Formula; Symmetry; Case; Method; Remark; Result
wurtzite AlN; P6_3mc; defect pair of aluminum-site beryllium and the hydrogen interstitial, charge 0, atom: N with 1 H at 1.02 Å and 3 Al at 1.89 Å, 1.0 Å from the defect; PBEsol ΔSCF on r²SCAN geometries; such values missed their lab check; N 1s core-level shift relative to the perfect crystal 0.87 eV
h-BN; P6_3/mmc; defect pair of boron-site aluminum and a boron-on-nitrogen antisite, at the measured lattice, charge -2, atom: N with 2 B at 1.41 Å and 1 Al at 1.77 Å, 1.8 Å from the defect; HSE06 ΔSCF on r²SCAN geometries; such values missed their lab check; N 1s core-level shift relative to the perfect crystal -2.82 eV
hydroxylated (0001) surface of α-Al2O3 with a bridging OH density of 15.3 nm⁻²; -; "N atom (bonded to 2 C and In; accepting an H bond from O; one of 3 alike) of intact adsorbed In(NMe2)3, coverage 0.73 per nm²"; r²SCAN ΔSCF on r²SCAN+rVV10 geometries; not checked against measurements; "core-level N 1s binding-energy shift (relative to N bonded to 2 C and In in gaseous In(NMe2)3) -0.93 eV; initial-state part of the N 1s shift (relative to N bonded to 2 C and In in gaseous In(NMe2)3) -0.26 eV; final-state (screening) part of the N 1s shift (relative to N bonded to 2 C and In in gaseous In(NMe2)3) -0.67 eV"
β-Si3N4(0001) with 6.0 NH2 and 6.0 NH per nm²; -; "N atom (in Cl3H5HfN3Ti; bonded to H, Ti and Hf) of the adsorbed product of the step Hf-N-H* + TiCl4 → Hf-N-TiCl3* + HCl (earlier: HfCl4 binds at N-H and loses Cl as HCl, then NH3 replaces the grafted group's Cl with NH2, releasing HCl (three times)), coverage 0.67 per nm²"; r²SCAN ΔSCF on r²SCAN+rVV10 geometries; "not checked against measurements; the product may have lower forms"; "shift in N 1s core ionisation energy relative to nitrogen attached to 3 H in NH3 gas -5.50 eV; initial-state N 1s chemical shift referenced to N bonded to 3 H atoms in the free NH3 molecule -1.83 eV; N 1s core-level shift minus its initial-state part, relative to N bonded to 3 H in gas-phase NH3 -3.67 eV"
bare monoclinic HfO2(-111); -; "N atom (in C2H6N; bonded to 2 C, and to Hf of the surface; N-C 1.47 Å, N-surface Hf 2.14 Å) of the adsorbed product of the step Hf(NMe2)3* → Hf(NMe2)2* + NMe2* (earlier: Hf(NMe2)4 dissociates at its bond to NMe2), coverage 0.76 per nm²"; PBEsol ΔSCF on r²SCAN+rVV10 geometries; "not checked against measurements; the product may have lower forms"; ΔEB(N 1s) vs. N bonded to 2 C and 1 Hf in Hf(NMe2)4(g) 0.03 eV
bare monoclinic ZrO2(-111); -; "N atom (in C2H6N; bonded to 2 C, and to Zr of the surface; N-C 1.44 to 1.45 Å, N-surface Zr 2.09 Å) of the adsorbed product of the step Hf(NMe2)3* → Hf(NMe2)2* + NMe2* (earlier: Hf(NMe2)4 dissociates at its bond to NMe2), coverage 0.75 per nm²"; PBEsol ΔSCF on r²SCAN+rVV10 geometries; "not checked against measurements; the product may have lower forms"; ΔEB(N 1s) vs. N bonded to 2 C and 1 Hf in Hf(NMe2)4(g) -0.84 eV
clean Mo(110) surface; -; N atom (bonded to O and Co, and to 3 Mo of the surface) of intact adsorbed Co(CO)3(NO), coverage 0.89 per nm²; r²SCAN ΔSCF on r²SCAN+rVV10 geometries; not checked against measurements; "N 1s CLS with the bare substrate's work function added, vs. gaseous Co(CO)3(NO) (N site bonded to O and Co) -5.00 eV; initial-state part of the N 1s shift (relative to N bonded to O and Co in gaseous Co(CO)3(NO), after adding the adsorbate-free surface's work function) -2.05 eV; final-state (screening) part of the N 1s shift (relative to N bonded to O and Co in gaseous Co(CO)3(NO), after adding the adsorbate-free surface's work function) -2.95 eV"
wurtzite GaN; P6_3mc; defect pair of gallium-site calcium and gallium-site silicon, charge 0, atom: N with 1 Si at 1.72 Å, 2 Ga at 1.95 to 1.96 Å and 1 Ca at 2.26 Å, 1.7 Å from the defect; r²SCAN ΔSCF; such values missed their lab check; "N 1s core-level shift relative to the perfect crystal -0.31 eV; initial-state component of the nitrogen 1s XPS chemical shift, referenced to the defect-free host -0.60 eV; screening contribution to the N 1s binding-energy shift with respect to the pristine crystal 0.29 eV"
Si3N4 on the polar faces of Al0.25Ga0.75N; -; "N atom (bonded to 2 Al at 1.83 to 2.02 Å and 2 Ga at 1.90 Å; 4.6 Å from the defect's centre; 1.3 Å into the Al0.25Ga0.75N from the interface at the N face (000-1) of Al0.25Ga0.75N) at an N vacancy (charge 0; spin moment 1 μB; 5.8 Å into the Al0.25Ga0.75N from the interface at the N face (000-1) of Al0.25Ga0.75N) in a stack"; r²SCAN ΔSCF on HSE06 geometries; "atoms' shifts narrowly missed their lab check; one small model of the interface; the mean of any spin-split line"; EB(N 1s) − ⟨EB⟩(N 1s inside defect-free Al0.25Ga0.75N) -0.27 eV
OH- and H-passivated Si(100)-2×1 (one of each per dimer, OH lining one side of the row and H the other); -; "N atom (in a molecule with no bond to the surface; bonded to 2 C) of intact adsorbed 1,2,4-triazole, coverage 0.85 per nm²"; r²SCAN ΔSCF on r²SCAN+rVV10 geometries; "not checked against measurements; the surface is metastable, as it has a lower form"; "core-level N 1s binding-energy shift (relative to N bonded to 2 C in gaseous triazole) -1.25 eV; initial-state part of the N 1s shift (relative to N bonded to 2 C in gaseous triazole) 0.06 eV; final-state (screening) part of the N 1s shift (relative to N bonded to 2 C in gaseous triazole) -1.31 eV"
clean (110)-oriented InAs surface; -; "N atom (in C6H14N; bonded to 2 C, and to In of the surface) of the adsorbed product of the step SiH3(NiPr2) → SiH3* + NiPr2*, coverage 0.64 per nm²"; r²SCAN ΔSCF on r²SCAN+rVV10 geometries; "not checked against measurements; the product may have lower forms"; "N 1s binding energy shift relative to N bonded to 2 C and Si in gas-phase SiH3(NiPr2) -2.38 eV; ΔEIS(N 1s) vs. N bonded to 2 C and Si in gaseous SiH3(NiPr2) -0.14 eV; relaxation part of the N 1s core-level binding-energy shift relative to N with 2 C and Si neighbors in isolated gas-phase SiH3(NiPr2) -2.24 eV"
(001)Si/Si3N4 structure; -; "N atom (bonded to 2 Si at 1.62 to 1.68 Å with an angle of 132°; 4.0 Å from the defect's centre; 0.4 Å into the amorphous Si3N4 from the interface) at a Si vacancy (charge 0; 2.5 Å into the Si from the interface) in a stack"; r²SCAN ΔSCF on HSE06 geometries; "atoms' shifts narrowly missed their lab check; one small model of the interface; atoms move off their sites"; ΔEB(N 1s) relative to the same atom in the defect-free system 0.62 eV
clean Au(111) surface; -; "N atom (in C2H6N; bonded to 2 C, and to 2 Au of the surface) of the adsorbed product of the step SiMe3(NMe2) → SiMe3* + NMe2*, coverage 0.86 per nm²"; r²SCAN ΔSCF on r²SCAN+rVV10 geometries; "not checked against measurements; the real surface's full reconstruction is left out; the product may have lower forms"; "core-level N 1s binding-energy shift (relative to N bonded to 2 C and Si in gaseous SiMe3(NMe2), after adding the adsorbate-free surface's work function) -1.19 eV; initial-state contribution to ΔEB(N 1s), referred to the vacuum level by adding the adsorbate-free slab's work function, relative to the N site with one Si and 2 C neighbors in (CH3)3SiN(CH3)2(g) 2.51 eV; N 1s XPS shift, final-state part (ref. N bonded to 2 C and 1 Si in SiMe3(NMe2) gas, Φ of adsorbate-free surface added) -3.70 eV"
SiO2/Al0.25Ga0.75N stack with interfaces on the polar Al0.25Ga0.75N faces; -; "N atom (bonded to 1 Al at 1.79 Å and 2 Ga at 1.84 to 1.85 Å; 0.0 Å from the defect's centre; 1.0 Å into the Al0.25Ga0.75N from the interface at the N face (000-1) of Al0.25Ga0.75N) at an N dangling bond (backed by two Ga and one Al) (charge -1; 1.0 Å into the Al0.25Ga0.75N from the interface at the N face (000-1) of Al0.25Ga0.75N) in a stack"; HSE06 ΔSCF; "atoms' shifts narrowly missed their lab check; one small model of the interface"; EB(N 1s) − ⟨EB⟩(N 1s inside defect-free Al0.25Ga0.75N) -1.97 eV
clean Pt(111) surface; -; N atom (bonded to 3 H, and to Pt of the surface) of intact adsorbed NH3, coverage 0.94 per nm²; r²SCAN ΔSCF on r²SCAN+rVV10 geometries; not checked against measurements; "work-function-corrected N 1s binding energy shift vs. N with 3 bonded H neighbours in NH3 vapour (Φ of the adsorbate-free surface added) 0.36 eV; N 1s binding-energy shift excluding final-state relaxation, with the pre-adsorption surface work function added (reference: N bonded to 3 H in gas-phase NH3) 4.06 eV; final-state (FS) term of the N 1s CLS (ref. N bound to 3 H in NH3 gas, adsorbate-free surface WF added) -3.70 eV"
clean p(2×2)-reconstructed Si0.5Ge0.5(100) surface with asymmetric dimers; -; "N atom (in C9H17HfN2; bonded to 2 C and Hf; one of 2 alike) of reacted HfCp(NMe2)3 (split into C9H17HfN2 (on Ge) and C2H6N (on Si)), coverage 0.82 per nm²"; HSE06 ΔSCF on r²SCAN+rVV10 geometries; "not checked against measurements; one random arrangement of the alloy; other products may be lower"; core-level N 1s binding-energy shift relative to N bonded to 2 C and Hf in gaseous HfCp(NMe2)3, a mean over 3 such atoms 0.23 eV
Ru(0001), with a full layer of H in fcc hollows; -; "N atom (in C12H31MoN4, which has no bond to the surface; bonded to C and Mo; one of 2 alike) of reacted Mo(NtBu)2(NMe2)2 (turned into C12H31MoN4 (with H from the slab, with no bond to the surface)), coverage 0.63 per nm²"; PBEsol ΔSCF on r²SCAN+rVV10 geometries; "not checked against measurements; other products may be lower; a charge-transfer final state, so the main line may lie higher"; core-level N 1s binding-energy shift (relative to N bonded to C and Mo in gaseous Mo(NtBu)2(NMe2)2, after adding the adsorbate-free surface's work function) 0.56 eV
(001)-oriented anatase TiO2 after surface hydroxylation (4.7 × 10¹⁴ terminal OH groups/cm²); -; "N atom (in C4H13N2Si; bonded to 2 C and Si) of the adsorbed product of the step O-H* + SiH(NMe2)3 → O-SiH(NMe2)2* + HNMe2, coverage 0.78 per nm²"; r²SCAN ΔSCF on r²SCAN+rVV10 geometries; "not checked against measurements; the real surface's full reconstruction is left out; the product may have lower forms"; "N 1s BE shift relative to N coordinated to 2 C and one Si in tris(dimethylamino)silane (TDMAS) vapor 0.15 eV; initial-state component of the N 1s chemical shift with respect to N with one Si and 2 C neighbours in tris(dimethylamino)silane vapour 1.07 eV; final-state (screening) part of the N 1s shift relative to N bonded to 2 C and Si in gaseous SiH(NMe2)3 -0.92 eV"
sandwich of non-crystalline Al2O3 between TiN(001) slabs (oxygen content raised by 5.2 atoms per nm²); -; "N atom (bonded to 5 Ti at 2.04 to 2.20 Å; 2.3 Å from the defect's centre; in the electrode's outer plane) at Si on Al's site (2.2 Å into the amorphous Al2O3 from the electrode's outer plane) in a stack"; PBEsol ΔSCF on r²SCAN geometries; "atoms' shifts narrowly missed their lab check; one small model of the interface; the stack has a lower, rebuilt form"; "ΔEB(N 1s) relative to the same atom in the defect-free system 0.06 eV; N 1s chemical shift due to initial-state effects, relative to the same atom in the defect-free system 0.06 eV; screening part of the defect-induced N 1s core-level shift (same atom, with vs. without the defect) 0.00 eV"
amorphous SiO2 with a surface OH density of 4.1 nm⁻²; -; "N atom (in a molecule with no bond to the surface; bonded to H and 2 C; accepting an H bond from O) of intact adsorbed HNEtMe, coverage 0.69 per nm²"; r²SCAN ΔSCF on r²SCAN+rVV10 geometries; "not checked against measurements; one small patch, and a learned potential made the glass; the surface is metastable, as it has a lower form; at best metastable, as a reacted form is lower"; "core-level N 1s binding-energy shift (relative to N bonded to H and 2 C in gaseous HNEtMe) 0.66 eV; initial-state part of the N 1s shift (relative to N bonded to H and 2 C in gaseous HNEtMe) 1.70 eV; final-state (screening) part of the N 1s shift (relative to N bonded to H and 2 C in gaseous HNEtMe) -1.04 eV"
O-enriched TiN(001)/monoclinic HfO2(010)/TiN(001) heterostructure (O excess of 3.7 nm⁻²); -; "N atom (bonded to 5 Ti at 2.04 to 2.10 Å; 2.3 Å from the defect's centre; 2.2 Å into the electrode from the electrode's outer plane) at a Ti vacancy (in the electrode's outer plane) in a stack"; LAK ΔSCF on r²SCAN geometries; "atoms' shifts narrowly missed their lab check; one small model of the interface; includes a wider rearrangement of the stack; atoms move off their sites"; ΔEB(N 1s) relative to the same atom in the defect-free system -0.58 eV
bare Ta(110); -; "N atom (in C6H18HfN3; bonded to 2 C and Hf) of the adsorbed product of the step Hf(NMe2)4 → Hf(NMe2)3* + NMe2*, coverage 0.81 per nm²"; RPBE ΔSCF on r²SCAN+rVV10 geometries; "not checked against measurements; the product may have lower forms; the hole is probably overscreened in this small cell; a charge-transfer final state, so the main line may lie higher"; vacuum-referenced N 1s binding-energy shift (work function of the adsorbate-free surface added) vs. N bonded to 2 C and Hf in gas-phase tetrakis(dimethylamino)hafnium -0.03 eV
pristine NiSi(010) in the Pnma setting with b as the smallest lattice parameter; -; N atom (bonded to H and 2 Si, and to Si of the surface) of intact adsorbed SiMe3(NHSiMe3), coverage 0.44 per nm²; r²SCAN ΔSCF on r²SCAN+rVV10 geometries; "not checked against measurements; the thin slab distorts; the surface is metastable, as it has a lower form; at best metastable, as a reacted form is lower"; "core-level N 1s binding-energy shift (relative to N bonded to H and 2 Si in gaseous SiMe3(NHSiMe3), after adding the adsorbate-free surface's work function) 1.12 eV; initial-state part of the N 1s shift (relative to N bonded to H and 2 Si in gaseous SiMe3(NHSiMe3), after adding the adsorbate-free surface's work function) 3.57 eV; final-state (screening) part of the N 1s shift (relative to N bonded to H and 2 Si in gaseous SiMe3(NHSiMe3), after adding the adsorbate-free surface's work function) -2.45 eV"
sandwich of non-crystalline HfO2 between TaN(001) slabs (oxygen content raised by 4.8 atoms per nm²); -; "N atom (bonded to 5 Ta at 2.10 to 2.23 Å; 3.1 Å from the defect's centre; in the electrode's outer plane) at Si on Hf's site (3.0 Å into the amorphous HfO2 from the electrode's outer plane) in a stack"; PBEsol ΔSCF on r²SCAN geometries; "atoms' shifts narrowly missed their lab check; one small model of the interface; the stack has a lower, rebuilt form; includes a wider rearrangement of the stack"; "ΔEB(N 1s) relative to the same atom in the defect-free system 0.01 eV; N 1s chemical shift due to initial-state effects, relative to the same atom in the defect-free system 0.05 eV; screening part of the defect-induced N 1s core-level shift (same atom, with vs. without the defect) -0.04 eV"